DFT results

melt-quenched amorphous InGaZnO4 (quench rate 270 K/ps), O atom (bonded to 1 In, 1 Ga and 1 Zn at 1.84 to 2.15 Å), sample 8, generated by quenching, no defect introduced by r2SCAN (remark: such values missed their lab check; a learned potential made the glass) -> ¹⁷O quadrupole coupling C_Q (eQV_zz/h) 4.90 MHz, asymmetry η_Q of the quadrupole coupling tensor 0.28